Simulation summary

With PBEsol, we obtain for the band of the antisymmetric Si-H stretch of SiH3 bonded to Si (one mode per cell) at the reacting site after the step Si2H6(g) → SiH3* + SiH3* (at neighbouring atoms of two dimers in one row (bare Si and bare Ge)) on otherwise H-covered Si(001)-2×1 (2.4 nm² cell) (remark: not checked against measurements; the product may have lower forms; rough, from few k-points) an in-plane infrared intensity I_x + I_y per cell of 130 km/mol.
With r2SCAN+rVV10, we obtain for the band of the scissor of SiH2 bonded to two O (one mode per cell) at the reacting site after the step O-SiH3* + H2O → O-SiH2(OH)* + H2 (earlier: SiH3(NiPr2) binds at O-H and loses NiPr2 as HNiPr2) on α-cristobalite SiO2(101) slab bearing 4.9 single silanols (≡Si-OH) per square nanometer of surface (cell area 1.6 nm²) (remark: not checked against measurements; the product may have lower forms) an absolute IR intensity A per cell (E-field perpendicular to the surface) of 56 km/mol.